DFT results

At the r2SCAN shifted to the HSE06 gap level, FeS2 (space group C2/m, No. 12) shows an index of refraction along b at a wavelength of 589 nm of 3.68, a RI at 589 nm (vibration direction 39° from a) of 3.93 and a principal index of refraction at λ = 589 nm with vibration direction 47° from c of 3.98. In the lab, FeS2 (Pa-3) shows a refractive index of 3.07.